Ba2MnThSe5 [Cmc21] / r²SCAN+rVV10 / absolute value of the nuclear quadrupole coupling constant of thorium: 1308 MHz / Th NQR frequency ν_NQR (highest line): 361 MHz
tetragonal SrLa2MgRu [P4/mmm] / r²SCAN / absolute value of the nuclear quadrupole coupling constant of magnesium: 15.8 MHz / Mg NQR frequency ν_NQR (highest line): 4.74 MHz / electric field gradient (EFG) Vzz at ruthenium nuclei: -16.8 ×10²¹ V/m² / Ru quadrupolar asymmetry parameter ηQ: 0.00 / absolute value of the nuclear quadrupole coupling constant of ruthenium: 187 MHz / Ru NQR frequency ν_NQR (highest line): 56.2 MHz